When CsVS₂ in #98 is calculated with HSE06, the calculated least direct gap is 1.43 eV.

We ran HSE06 on GdO2 in C2/m and found that its calculated least direct gap is 5.64 eV, its density is 7.78 g/cm³ and its energy above competing phases is 8 meV/atom.

We ran HSE06 on Li₅SbTe in #109 and found that its calculated least direct gap is 1.90 eV and its calculated band gap with spin-orbit coupling is 1.66 eV.

We ran HSE06 on 6H-BaTcO₃ in #194 and found that its calculated least direct gap is 2.99 eV.

When Tl₂RaGeTe₄ in #14 is calculated with HSE06, the calculated least direct gap is 1.72 eV.

We ran r2SCAN on Li₂Fe₃N₃ in #63 and found that its calculated least direct gap is 0.23 eV.

When Sr2Pr2FeGa2ReO12 in C2/c is calculated with HSE06 (remark: 4f levels left out), the calculated least direct gap is 1.57 eV.

When ZnAl2O4 spinel in Fd-3m is calculated with HSE06, the calculated least direct gap is 5.99 eV.